First-principles data

| compound | symmetry | theory | result |
|---|---|---|---|
| Fr2SbCl5 | I4mm, tetragonal | r2SCAN+rVV10 | hole eff. mass (ab plane) 1.9 m0 |
| Ca2LaCuSe4 | Cmcm, orthorhombic | r2SCAN+rVV10 | c-axis hole effective mass 0.43 m0; hole effective mass along the b axis 1.9 m0; hole mass along the a-axis 2.0 m0 |
| K2NiPd2O6 | C2/m, monoclinic | r2SCAN+U | effective mass of holes at 7° to the a-axis 12 m0; hole effective mass along the b axis 18 m0 |
| Na2CeMgS4 | P2/m, monoclinic | r2SCAN | effective mass of holes at 4° to the bc-plane normal 1.4 m0; effective hole mass along a direction tilted 4° from the c axis 2.7 m0; hole effective mass along the b axis 6.2 m0 |
| TlSbCl6 | C2/c, monoclinic | r2SCAN+rVV10 | hole mass along the a-axis 4.5 m0; hole effective mass along the b axis 7.7 m0; hole effective mass m_h* normal to the (001) plane 11 m0 |
| CuAuAl2Te4 | I-4 | r2SCAN+rVV10 | hole eff. mass (ab plane) 0.61 m0; c-axis hole effective mass 0.53 m0 |
| monoclinic double perovskite Sr2SmNbO6 | - | r2SCAN | effective mass of holes at 3° to the bc-plane normal 5.4 m0; hole effective mass along the b axis 6.6 m0; effective hole mass along a direction tilted 3° from the c axis 6.8 m0 |
| Na2HgTe2 | Ibam | r2SCAN+rVV10 | c-axis hole effective mass 0.44 m0; hole effective mass along the b axis 0.78 m0; hole mass along the a-axis 1.1 m0 |
| InSiP3 | Pnma | r2SCAN | c-axis hole effective mass 0.32 m0; hole mass along the a-axis 0.80 m0; hole effective mass along the b axis 1.4 m0 |
| Hg2TlF | Pmmn, orthorhombic | r2SCAN+rVV10 | c-axis hole effective mass 0.38 m0; hole mass along the a-axis 0.51 m0; hole effective mass along the b axis 2.4 m0 |
| Ca2Al(OH)6Br·2H2O | P-1 | r2SCAN+rVV10 | hole effective mass at 14° from [110] 5.3 m0; hole effective mass at 20° from [1−10] 7.6 m0; hole effective mass at 17° from [1−1−1] 27 m0 |
| Li2DyErS4 | P2/m, monoclinic | r2SCAN | m_h* (⊥ bc plane) 0.45 m0; hole effective mass along the b axis 2.2 m0; c-axis hole effective mass 2.2 m0 |
| AgAtCl2 | C2/m, monoclinic | r2SCAN+rVV10 | hole effective mass along the b axis 0.34 m0; effective mass of holes at 11° to the bc-plane normal 2.8 m0; effective hole mass along a direction tilted 11° from the c axis 5.2 m0 |
| KCd2GaO4 | I-42m, tetragonal | r2SCAN | hole eff. mass (ab plane) 1.7 m0; c-axis hole effective mass 1.3 m0 |
| C4H6NiS6 | P21/c, monoclinic | r2SCAN+rVV10 | hole mass along the a-axis 1.7 m0; hole effective mass along the b axis 2.3 m0; hole effective mass m_h* normal to the (001) plane 12 m0 |
| RbHg5Br11 | C2/m, monoclinic | r2SCAN+rVV10 | hole effective mass along the b axis 2.3 m0; effective mass of holes at 2° to the a-axis 4.2 m0; effective mass of holes at 2° to the ab-plane normal 18 m0 |
| Rb3Sm2ErTe6 | C2/m, monoclinic | r2SCAN+rVV10 | hole mass along the a-axis 0.38 m0; hole effective mass along the b axis 0.38 m0; hole effective mass m_h* normal to the (001) plane 2.5 m0 |
| Tutton salt K2Co(SO4)2·6H2O | - | r2SCAN+U | c-axis hole effective mass 25 m0 |
| CsBaErO3 | Cmcm, orthorhombic | r2SCAN | c-axis hole effective mass 1.7 m0; hole mass along the a-axis 2.2 m0; hole effective mass along the b axis 7.8 m0 |
| Sr2BiGaO6 | P21/c, monoclinic | r2SCAN | hole effective mass at 14° from [10−1] 1.9 m0; hole effective mass at 21° from [101] 2.0 m0; hole effective mass along the b axis 2.3 m0 |
| CuFeO(PO4) | Pnma, orthorhombic | r2SCAN+U | hole effective mass along the b axis 2.1 m0; hole mass along the a-axis 15 m0 |
| PrErS3 | P21/m, monoclinic | r2SCAN | effective mass of holes at 15° to the bc-plane normal 0.43 m0; hole effective mass along the b axis 1.3 m0; effective hole mass along a direction tilted 15° from the c axis 1.6 m0 |
| LaF3 | Pmmn, orthorhombic | r2SCAN | c-axis hole effective mass 2.1 m0; hole effective mass along the b axis 5.6 m0; hole mass along the a-axis 7.7 m0 |
| Ag2MgP2S6 | C2/c, monoclinic | r2SCAN+rVV10 | effective mass of holes at 4° to the bc-plane normal 0.84 m0; hole effective mass along the b axis 1.3 m0; effective hole mass along a direction tilted 4° from the c axis 4.8 m0 |
| Cs3AlTi2O7 | C2/c, monoclinic | r2SCAN | effective mass of holes at 19° to the bc-plane normal 4.4 m0; effective hole mass along a direction tilted 19° from the c axis 42 m0; hole effective mass along the b axis 48 m0 |
| RaMnS3 | P63/mmc, hexagonal | r2SCAN | hole eff. mass (ab plane) 0.78 m0; c-axis hole effective mass 1.2 m0 |
| Ce2ThS5 | Pnma, orthorhombic | r2SCAN | hole effective mass along the b axis 11 m0 |
| Ba3PbCl4F4 | P4mm, tetragonal | r2SCAN | hole eff. mass (ab plane) 2.6 m0 |
| K2MnO4 | Pnma | r2SCAN+U | hole effective mass along the b axis 2.8 m0; c-axis hole effective mass 6.7 m0; hole mass along the a-axis 13 m0 |
| langasite-type Sr3Fe3TaSi2O14 | - | r2SCAN+U | hole eff. mass (ab plane) 6.8 m0; c-axis hole effective mass 3.8 m0 |
| SrSiAs2 | I-42d, tetragonal | r2SCAN+rVV10 | hole eff. mass (ab plane) 0.51 m0; c-axis hole effective mass 0.19 m0 |
| Na3Sr2WO6 | C2/m, monoclinic | r2SCAN+U | hole effective mass along the b axis 14 m0; effective mass of holes at 4° to the bc-plane normal 26 m0 |